Calculated properties

trigonal CoMnS2 in #164 / r²SCAN+rVV10 / formation energy per atom: -0.7 eV/atom
RbCr3As3 in P21/m / r²SCAN+rVV10 / net magnetization: 0.3 μB per atom
trigonal SnO in #159 / PBE / density ρ: 5.39 g/cm3 / energy relative to the most stable decomposition products: 64 meV/atom / atomization energy per atom: 4.34 eV/atom; vs measured: SnO (P4/nmm): cohesive energy = 837.1 kJ/mol (enthalpy of atomisation at 298.15 K); SnO (tetragonal, P4/nmm): density = 6.45 g/cm³ (298 K)
Ca4Ag4Ga in I4/mmm / PBEsol / net magnetization: 0.0 μB per atom
Th3Co4Si4 in Immm / PBE / density ρ: 8.99 g/cm3 / energy relative to the most stable decomposition products: -6 meV/atom / atomization energy per atom: 5.95 eV/atom / DOS(EF): 1.08 per eV per atom
ReIr2Ge5As2 in I4mm / r2SCAN / formation energy per atom: -0.1 eV/atom
tetragonal ordered Cs0.8Rb0.2I in #87 / HSE06 / calculated minimum direct energy gap: 4.86 eV
MgFe5As3 in P4/nmm / r2SCAN / formation energy per atom: -0.1 eV/atom
hexagonal TlBiTe2 in #194 / HSE06 / calculated minimum direct energy gap: 0.95 eV
rhombohedral Pt3Au in #166 / r2SCAN / density ρ: 20.56 g/cm3 / energy relative to the most stable decomposition products: 30 meV/atom / atomization energy per atom: 5.09 eV/atom / DOS(EF): 1.26 per eV per atom
cubic CsIF6 in #225 / PBE / density ρ: 2.40 g/cm3 / atomization energy per atom: 3.08 eV/atom
monoclinic CdVBr6 in #5 / r²SCAN+rVV10 (remark: the magnetic order is undecided) / maximum on-site magnetic moment: 1.09 μ_B / μ_0M_s: 0.05 T / energy change from FM to the most stable non-FM ordering: 1 meV per magnetic atom